{"compound": "wurtzite beryllium oxide", "system": "point defect Mgᵢ", "method": "r2SCAN with HSE06 band edges", "remark": "the carriers may be the host's own; a lower state may be missing; a further charge may be stable", "highest stable defect charge state [e]": 2}